Pb2CrCl6 [P2_1/c, monoclinic] by r2SCAN+U+rVV10 -> net magnetization 0.0 μ_B/atom
K2OsO3 [P6_3/m, hexagonal] by r²SCAN -> net magnetization 0.0 μ_B/atom
Cr2Te2ICl [Pmm2, orthorhombic] by r2SCAN+rVV10 -> net magnetization 1.0 μ_B/atom
Cr2FeAl [F-43m, cubic] by r²SCAN -> net magnetization 0.2 μ_B/atom
ZnFeSiO4 [Cmcm, orthorhombic] by r2SCAN+U -> net magnetization 0.0 μ_B/atom
CoMn5(PO4)6 [P1, triclinic] by r2SCAN+U -> net magnetization 0.0 μ_B/atom
FeRhIr3 [P-1, triclinic] by r²SCAN -> net magnetization 0.0 μ_B/atom
Tl3CoBr6 [Cmc21] by r2SCAN+U+rVV10 -> net magnetization 0.2 μ_B/atom
YCr2Fe2 [I4/mmm, tetragonal] by r²SCAN -> net magnetization 0.2 μ_B/atom
ScCo4Zn8 [I4/mmm, tetragonal] by r²SCAN -> net magnetization 0.4 μ_B/atom
Mn3O4F2 [P-1] by r2SCAN+U -> net magnetization 0.0 μ_B/atom
Sr3CeFe2O9 [P-3m1, trigonal] by r2SCAN+U -> net magnetization 0.5 μ_B/atom